DFT results

We ran PBEsol+SOC on VSe2 (R3m) (at 3 GPa) and found that its net moment is 0.3 μB/atom.
When LaFeF6 (Fm-3m) (-1.6% biaxial strain parallel to (110)) is calculated with r2SCAN+SOC, the net moment is 0.6 μB/atom.
When PdNi2Zn (P4/mmm) is calculated with r2SCAN+rVV10, the net moment is 0.3 μB/atom.
When PrInSe2 (Amm2) is calculated with DFT-HSE06, the net moment is 0.5 μB/atom.